{"formula": "gas-phase silylation Mo((CH3)3CN)2Cl2 + SiH4 → Mo((CH3)3CN)2(SiH3)Cl + HCl", "xc": "transition-state theory with Eckart tunneling on PW6B95-D3(BJ)//ωB97X-D3(BJ)", "remark": "not checked against measurements", "log10 of the high-pressure-limit rate constant (cm³ molecule⁻¹ s⁻¹) at 100 °C": -31.5, "log10 of the high-pressure-limit rate constant (cm³ molecule⁻¹ s⁻¹) at 200 °C": -27.7, "log10 of the high-pressure-limit rate constant (cm³ molecule⁻¹ s⁻¹) at 300 °C": -25.1, "log10 of the high-pressure-limit rate constant (cm³ molecule⁻¹ s⁻¹) at 400 °C": -23.3}
{"formula": "a-In-Zn-O (cation ratio In:Zn = 1:2)", "case": "O atom (of a hydroxyl; neighbours Zn at 1.89 Å (which has 4 O), Zn at 1.94 Å (4 O), Zn at 2.05 Å (4 O); H at 1.060 Å; 1.06 Å from the defect) at interstitial H (charge +1; as a hydroxyl; nearest metals Zn at 2.4 Å, Zn at 2.4 Å, Zn at 2.5 Å, Zn at 2.6 Å and In at 2.6 Å)", "xc": "HSE06 on r²SCAN geometries", "remark": "such values missed their lab check; a learned potential made the glass", "¹⁷O C_Q [MHz]": -2.46, "asymmetry ηQ of the quadrupole coupling tensor": 0.26}
{"formula": "bare Ge(100), with buckled dimers (p(2×2))", "case": "Cl atom (in Cl3Ti; bonded to Ti; Cl-Ti 2.17 Å) of the adsorbed product of the step TiCl4 → TiCl3* + Cl*, coverage 0.78 per nm²", "xc": "PBEsol ΔSCF on r²SCAN+rVV10 geometries", "remark": "its lab check passed, but had no case like this; the product may have lower forms; less sure, as electrons probably drifted into a level that the hole pulls down", "Cl 2p3/2 BE (vs. E_vac of the adsorbate-free surface, one-point calibration to experiment) [eV]": 203.43}
{"formula": "reaction of H2PO4⁻ with the cyclic Si(OH)2O(SiH2O) cluster in water (strained SiO2 model, breaking the Si–O bond of Si(OH)2-O)", "case": "3 additional explicit water molecules, 1 M etchant, associative mechanism", "xc": "ωB97M-V/C-PCM//B3LYP-D4", "remark": "this method missed its lab check", "reactant-complex free energy at 25 °C, referenced to the free reactants [kJ/mol]": -8.8, "free energy of the Si–O bond-forming transition state TS1 relative to the isolated reactants at 25 °C [kJ/mol]": -3.6, "ΔG(INT) vs. separated reactants (adduct, 25 °C) [kJ/mol]": -24.4, "ΔG‡(TS2) with respect to the separated reactants for Si–O bond scission at 25 °C [kJ/mol]": -19.0, "Gibbs free energy change from the separated reactants to the product complex at 25 °C [kJ/mol]": -104.8}
{"formula": "first transition state in aqueous cleavage of the Ge-Si bond of Ge(OH)3-SiH3 (cluster model of SiGe) by OH⁻ with N(CH3)4⁺", "case": "3 further explicit waters, etchant at 1 mol/L, its parts already together, associative path; at this point: Ge-O forms", "xc": "B3LYP-D4/C-PCM", "Ge(central)–Si(leaving) bond length [Å]": 2.383, "imaginary-mode frequency νi (magnitude) [cm^-1]": 83, "d(Ge–O) of the forming bond [Å]": 2.567, "∠(forming bond, bond to LG) [deg]": 76}
{"formula": "the reaction MoCp(CO)2(NO)* + H* → Mo(CO)2(NO)* + CpH* on Mo(111)", "xc": "harmonic transition-state theory on rev-vdW-DF2", "remark": "this method missed its lab check on barriers; an adsorbate's ring lies on the surface, and has nearly left its metal; the saddle is only one stage's, and another may be higher; DFT didn't follow the whole path", "common logarithm of the rate constant of the forward reaction in s⁻¹ per site, at 200 °C and unit coverages": -2.7, "common logarithm of the rate constant of the forward reaction in s⁻¹ per site, at 300 °C and unit coverages": 0.1, "common logarithm of the rate constant of the forward reaction in s⁻¹ per site, at 400 °C and unit coverages": 2.0}
{"formula": "hexagonal CMo", "sg": "P-6m2, #187", "case": "In diffusion by exchange with a vacancy, substituting for C, as a complex with a vacant C site", "xc": "RPBE on r²SCAN geometries", "remark": "not checked against measurements", "solute–vacancy binding energy (positive = attractive) [eV]": 0.46}
{"formula": "Mn-doped rocksalt ZnO with 4.17% of the cation sites substituted", "case": "fully relaxed Zn46Mn2O48 supercell, one special quasi-random structure", "xc": "DFT (PBEsol)", "remark": "not checked against measurements", "cell parameter a [Å]": 4.270}
{"formula": "Si-site vacancy in the interface region of Al2O3 on a 4H-SiC(0001) substrate", "case": "0.8 Å into the 4H-SiC from interface 1, the Si face, (0001), of 4H-SiC against Al2O3, at a site bonded to 3 C + 1 O, Fermi level at the VBM of 4H-SiC, against Si", "xc": "HSE06 hybrid DFT", "remark": "one site in one model; the defect moves or rebonds away from this site; a broken-symmetry spin state; not checked against measurements", "E_form(q = 0) [eV]": 8.16}
{"formula": "reaction of H2O with Al(OH)2(NH2)(H2O) in water to give NH3 and Al(OH)3(H2O)", "case": "1 M in pure H2O, no dissociation, no explicit solvent waters", "xc": "r²SCAN-D4/SMD//B3LYP-D4", "remark": "checked against only a few measurements", "ΔrG(25 °C) [kJ/mol]": 26.3}
{"formula": "hydroxylated monoclinic HfO2(-111) slab carrying 2.3 bridging and 2.3 terminal OH groups per square nanometer", "case": "band of the antisymmetric C-H stretch of CH2 bonded to C and Si (mixed with the antisymmetric C-H stretch of CH2 bonded to two C; one mode per cell) at the reacting site after the step O-H* + Si(nPr)Cl3 → O-Si(nPr)Cl2* + HCl, 1.3 nm² surface cell", "xc": "r²SCAN+rVV10", "remark": "such values missed their lab check in r2SCAN+rVV10; the product may have lower forms", "harmonic frequency [cm^-1]": 3060, "anharmonicity-corrected wavenumber (Morse model) [cm^-1]": 2930, "harmonic wavenumber after deuteration (H → D) [cm^-1]": 2267}
{"formula": "Ta2O5 in the amorphous state", "case": "reaction Ta-O + CH3OH → Ta-OCH3 + H-O of one molecule with one Ta-O bond, one 1.97 Å bond screened for low saddle-point and product energies, nearest neighbours 6 O for the attacked Ta and 2 Ta for the leaving O, whose bond angle is 171°", "xc": "transition-state theory on r²SCAN+rVV10", "remark": "not checked against measurements; a learned potential made the glass; other bonds change too; the attacked bond doesn't fully break; no tunnelling or back reaction", "log10 of the pre-exponential factor in s⁻¹ at 25 °C, including the zero-point contribution": 15.2, "log10 of the pre-exponential factor in s⁻¹ at 400 °C, including the zero-point contribution": 14.1, "log10 of the pre-exponential factor in s⁻¹ at 900 °C, including the zero-point contribution": 13.8}